DFT results

Q: What does mBJ give for Sr₂SiO₄ [#139]?
A: The m_e* is 0.62 mₑ.

Q: What does r2SCAN give for Sr₂Ca₂Pb₂P₂BiSb [#8]?
A: The m_e* is 0.38 mₑ.

Task: estimate the SOGGA result for Fr₂ZnH₄ [#139].
Answer: m_e* 0.29 mₑ

Q: What does HSE06 give for Sr₃SbBr₃ [#221]?
A: The m_e* is 0.40 mₑ.

Q: What does PBEsol give for NaAlTe₂ [#164]?
A: The m_e* is 0.32 mₑ.

Task: estimate the MS-PBEl result for post-aragonite SrCO₃ (remark: doubtful).
Answer: m_e* 2.33 mₑ

Q: What does r2SCAN+rVV10 give for YCuOSe [#129]?
A: The m_e* is 0.28 mₑ.

Task: estimate the r2SCAN result for BaY₂O₄ [#227].
Answer: m_e* 0.47 mₑ

Task: estimate the r2SCAN result for LuScAs2O8 [I-4].
Answer: m_e* 1.11 mₑ

Task: estimate the PBEsol result for Sr₃AsCl₃ [#221].
Answer: m_e* 0.40 mₑ

Q: What does rVV10 give for SnZr₂S₃Se₃ [#156]?
A: The m_e* is 0.47 mₑ.

Task: estimate the r2SCAN result for NaRhS₂ [#164].
Answer: m_e* 0.40 mₑ

Task: estimate the rev-vdW-DF2 result for ordered AlP₀.₂₅As₀.₂₅Sb₀.₅ [#156].
Answer: m_e* 0.20 mₑ

Q: What does BLYP give for Cs₃InCl₆ [#148]?
A: The m_e* is 0.76 mₑ.

Task: estimate the mBJ result for ordered MgSn₀.₅Ge₀.₅As₂ [#82].
Answer: m_e* 0.14 mₑ

Q: What does LDA give for Mg₃Cd₄S₅Se₂ [#160]?
A: The m_e* is 0.14 mₑ.